Simulation summary

Crystal  Space group  Case  Theory  Result
ScZr2Zn3(101) surface  No. 123  12.4 Å film  DFT-r2SCAN  density of states within about 0.2 eV of the Fermi level 0.799 states/eV per atom
Sb2SeTe2  No. 2  -  r2SCAN+D3(BJ)  lattice constant a 4.196 Å; lattice constant b 7.249 Å; lattice constant c 10.40 Å
CrIr2Rh  I-4m2  -  PBEsol+DMFT  largest lasting moment of a d shell in the paramagnet 1.153 μB; largest instantaneous moment of a d shell 2.338 μB
InAl3P2As2  Pm  -  MS0  theoretical widest gap near the Fermi level 1.462 eV; theoretical gap between filled and empty levels 1.462 eV
Ti5TaC5  No. 2  neutral missing titanium atom (site 2 of 3), 33-atom cell, from the pure elements  DFT-r2SCAN  formation energy 6.96 eV
Ge2SbPTe6  No. 6  -  rev-vdW-DF2  density of states within about 0.4 eV of the Fermi level 0.493 states/eV per atom; energy of mixing from GeSbTe3 and GePTe3 in the P21/m structure 11.67 meV/atom
D03 Fe3Ga  -  copper incorporated on the iron sublattice (next to 8 Fe), 1 in 24  DFT-r2SCAN  substitution energy 0.54 eV
MgB2S4  I4/m  -  MACE-MPA-0 (machine-learned potential)  shear modulus (Hill average) 29.89 GPa; Young's modulus (Hill average) 71.83 GPa; elastic constant C11 66.86 GPa; elastic constant C12 32.66 GPa; elastic constant C13 7.37 GPa; elastic constant C33 139.0 GPa